According to ωB97M-V/SMD//B3LYP-D4 with no outer waters, [Ga(C₃H₆NO₂)(H₂O)₄]2+ in water (octahedral, singlet, ligand bound by 1 amine N and 1 carboxyl O; ligand, in any protonation state: L-alaninate) has a Wiberg bond order between gallium and the coordinated carboxyl oxygen of 0.48, a Ga–N(amine) Wiberg bond index of 0.45, a lowest Ga–O(H2O) WBI of 0.37 and a Ga–H₂O Wiberg bond order (highest value) of 0.40.

According to ωB97M-V/SMD//B3LYP-D4 with no outer waters, [Ga(C₂H₃O₂)(OH)(H₂O)₄]+ in aqueous media (octahedral, singlet, ligand bound by 1 carboxyl O; ligand, in any protonation state: acetate) has a Wiberg bond order between gallium and the coordinated carboxyl oxygen of 0.47, a WBO(Ga–OH) of 0.67, a lowest Ga–O(H2O) WBI of 0.33 and a Ga–H₂O Wiberg bond order (highest value) of 0.38.

According to ωB97M-V/SMD//B3LYP-D4 with no outer waters, aqueous [Ga(C3H6NO3)(H2O)4]²⁺ (octahedral, singlet, ligand bound by 1 amine N and 1 carboxyl O, protonated at alcohol O; ligand, in any protonation state: L-serinate) has a Wiberg bond order between gallium and the coordinated carboxyl oxygen of 0.48, a Ga–N(amine) Wiberg bond index of 0.44, a lowest Ga–O(H2O) WBI of 0.37 and a Ga–H₂O Wiberg bond order (highest value) of 0.40.